Task: estimate the r²SCAN+rVV10 result for a surface Ni atom (bonded to 6 Al and 4 Ni, and to C of the adsorbate; 0.1 Å below the adsorbate-free surface's top heavy atom; one of 2 alike) beside reacted ZnMe2 (split into CH3Zn (on Al and Ni) and CH3 (on Al and Ni)) on bare NiAl(110) surface (surface coverage 1.08 nm⁻²) (remark: other products may be lower).
Answer: Ni-Al bond length (min) 2.43 Å, d_max(Ni–Al) 2.55 Å, minimum Ni–Ni bond length 2.72 Å, longest Ni–Ni bond length 2.92 Å and bond length between surface Ni and adsorbate C 2.23 Å